Task: estimate the DFT-HSE06 result for orthorhombic MgCd2Y3Au2Ag [Ama2] (remark: doubtful: it includes the strain energy of another functional's geometry).
Answer: total energy with respect to the Amm2 configuration with 67% unlike-atom pairs 2.408 meV atom⁻¹

Q: What does LAK give for tetragonal ZrIr2Pd [P4/mmm]?
A: The mean atomic volume is 16.2 Å^3/atom.

Q: What does HSEsol give for orthorhombic Ag2Se3 [Fdd2]?
A: The calculated E_g is 0.44 eV.

Task: estimate the DFT-HSE06 result for orthorhombic Al4CO4 [Cmc2_1] (uniaxially strained by +1% along [100]).
Answer: calculated lowest direct band-gap energy E_dir 5.282 eV, 50th-percentile optical transition energy 10.86 eV, strain energy 0.858 meV atom⁻¹ and σ (uniaxial, tension positive) 2.305 GPa

Task: estimate the DFT-PBEsol result for rhombohedral Mg2ScTaO6 [R3].
Answer: mean atomic volume 11.0 Å^3/atom

Q: What does TPSS give for monoclinic MgSnN2 [Cm] (remark: doubtful)?
A: The orientationally averaged effective hole mass (harmonic average) is 1.397 mₑ.

Q: What does N12 give for CdZnS2 [P4/mmm]?
A: The elastic tensor component C13 is 61.83 GPa, the elastic tensor component C33 is 129.7 GPa, the elastic tensor component C44 is 42.46 GPa, the Poisson's ratio (Voigt–Reuss–Hill average) is 0.301, the v_L (polycrystal) is 4.918 km s⁻¹ and the polycrystalline transverse sound velocity is 2.622 km s⁻¹.

Task: estimate the DFT-PBEsol result for triclinic La18Ir3CoNi2 [P-1].
Answer: calculated E_g 0.00 eV

Q: What does rSCAN give for trigonal NaLiZnS2 [P3m1]?
A: The orientationally averaged effective hole mass (harmonic average) is 0.792 mₑ.

Task: estimate the rVV10 result for orthorhombic RuF2Cl2 [Cmmm] (remark: not the ground state).
Answer: compression modulus 25 GPa

Task: estimate the PET-OMat-S (machine-learned potential) result for Pd6In [R-3].
Answer: elastic tensor component C11 238.6 GPa, elastic tensor component C12 129.9 GPa, elastic tensor component C13 89.89 GPa, elastic tensor component C33 223.9 GPa and elastic tensor component C44 23.25 GPa

Q: What does DFT-PBEsol give for monoclinic Co2Nb3Ge4 [C2/m]?
A: The softest optical mode frequency at q = 0 (negative if unstable) is 64.13 1/cm.

Task: estimate the MACE-MPA-0 (machine-learned potential) result for CrFe2Rh [I4/mmm] (remark: without LO-TO splitting).
Answer: highest Γ-point phonon frequency 219 1/cm

Task: estimate the DFT-HSE06 result for tetragonal Zr3Pd4As4 [I-42m] (remark: doubtful: it includes the strain energy of another functional's geometry).
Answer: formation energy from the elements -0.94 eV/atom

Task: estimate the DFT-r2SCAN result for monoclinic Cd3MgZn2Se5Te [Cm] (+2.25% [100]/[010] shear strain).
Answer: orientationally averaged effective hole mass (harmonic average) 0.309 mₑ, strain energy 0.579 meV atom⁻¹ and shear stress component 0.311 GPa

Q: What does DFT-r2SCAN give for rhombohedral Mg2ZrSiO6 [R3]?
A: The mean atomic volume is 10.0 Å^3/atom.